Computed values

CuIn2Sn2 (I4/mmm) by optB88-vdW => volume per atom 25.1 Å³ per atom
CaNi2As2 (I4/mmm) by SCAN => N(E) within ~0.2 eV of EF 0.484 states/eV per atom
scandium niobium sulfide (ScNbS4) (P-6m2) by PBE+D3(BJ) => volume per atom 19.3 Å³ per atom
WHfO4 (Cmmm) by MACE-MPA-0 (machine-learned potential) (remark: doubtful: it relaxed to a cell whose proportions differ from the given one's by over 8%; without LO-TO splitting) => highest phonon wavenumber at q = 0 (without LO–TO splitting) 664 cm-1
tin lead silicide (Sn2PbSi) (P-4m2) by BLYP => E_f 0.17 eV atom⁻¹
indium gallium zinc oxide (InGaZnO4) (R3m), +2.4% equibiaxial strain in (0001) by PBE => strain-induced change in total energy 9.453 meV per atom, ⟨σ∥⟩ (tension positive) 4.910 GPa
TaVO5 (Pmn21), -0.8% biaxial strain in the (010) plane by PBE => longest O bond length in the first coordination shell 2.155 Å, strain perpendicular to the (010) plane 0.866 %
Cd2SSe (C2) by PBEsol => E_f -0.59 eV atom⁻¹
magnesium zinc oxide (MgZnO2) (Pmc21), uniaxial strain ε = +1.6% along [100] by WC => calculated band-gap energy 2.02 eV [lab value: Mg0.5Zn0.5O (alloy): band gap 4.5 eV (film, metastable solid solution)]
Ni2GeSi (Pmc21), -0.5% equibiaxial strain in (010) by PBE => N(E) within ~0.2 eV of EF 0.279 states/eV per atom, strain-induced change in total energy 0.597 meV per atom, ⟨σ∥⟩ (tension positive) -1.337 GPa
alpha-FeSO4 (Cmcm), spins ferromagnetic by HSE06 => maximum spin magnetic moment on a single atom 3.723 μB [lab value: FeSO4 (orthorhombic, Cmcm): ordered moment 4.1 μB (for Fe, 4.2 K)]
tantalum tungsten germanide (Ta2WGe6) (C222), uniaxial strain ε = -3% along [100] by rSCAN => calculated band-gap energy 0.00 eV
K3TaO8 (I-42m), -1.6% biaxial strain in the (001) plane by PET-OMAD-S (machine-learned potential) => volume per atom 14.7 Å³ per atom
intermetallic CoAl4 (I4/m) by r²SCAN => N(E) within ~0.2 eV of EF 0.427 states/eV per atom
strontium titanium ruthenium oxide (Sr2TiRuO6) (I4/m) by PBEsol => net magnetic moment μ 0.19 μB/atom
titanium sulfide (TiS2) (P-3m1) by PBE+D3(BJ) => average band velocity magnitude at EF 3.307 10⁵ m/s